Formula	Space group	Method	Result
Ba₃SrCa₅	P6₃/mcm	r²SCAN	first-neighbor distance r(Ba–Ca) 3.78 Å; Ca–Ca nearest-neighbor distance 3.97 Å; Sr–Sr nearest-neighbor distance 3.97 Å
Sc₆Rh₅Ga	Immm	r²SCAN	first-neighbor distance r(Sc–Rh) 2.77 Å; first-neighbor distance r(Sc–Ga) 2.82 Å
KCuTiTeSe₂	Cmcm	r²SCAN+rVV10	first-neighbor distance r(Cu–Se) 2.36 Å; first-neighbor distance r(Cu–Te) 2.55 Å; first-neighbor distance r(Ti–Se) 2.60 Å; first-neighbor distance r(K–Se) 3.28 Å
LaScPt2	R-3m	r²SCAN	first-neighbor distance r(Sc–Pt) 2.73 Å; first-neighbor distance r(La–Pt) 3.16 Å
CsBeP	C2/m	r²SCAN+rVV10	first-neighbor distance r(Be–P) 2.13 Å; first-neighbor distance r(Cs–Be) 3.46 Å
CaSn2Se4	Cmcm	r²SCAN+rVV10	first-neighbor distance r(Sn–Se) 2.72 Å; first-neighbor distance r(Ca–Se) 2.90 Å
MgCu₂P₄	Fddd	r²SCAN	P–P nearest-neighbor distance 2.19 Å; first-neighbor distance r(Cu–P) 2.35 Å; first-neighbor distance r(Mg–P) 2.62 Å
Ag₂I₂Cl₅	C2/m	r²SCAN+rVV10	first-neighbor distance r(I–Cl) 2.42 Å; first-neighbor distance r(Ag–Cl) 2.53 Å
Nb₅VRu₄	C2/m	r²SCAN	first-neighbor distance r(Nb–Ru) 2.64 Å; Nb–Nb nearest-neighbor distance 2.70 Å; first-neighbor distance r(Nb–V) 2.73 Å
ordered Zr₂In₀.₅Al₀.₅	C2/m	r²SCAN	first-neighbor distance r(Zr–Al) 3.00 Å; first-neighbor distance r(Zr–In) 3.08 Å
RbPmMo₂O₈	P3̄m1	r²SCAN	first-neighbor distance r(Mo–O) 1.72 Å; first-neighbor distance r(Pm–O) 2.33 Å; first-neighbor distance r(Rb–O) 3.03 Å
NbPd₁₅Sn₄	P4/mmm	r²SCAN	first-neighbor distance r(Nb–Pd) 2.75 Å; Pd–Pd nearest-neighbor distance 2.75 Å; first-neighbor distance r(Pd–Sn) 2.78 Å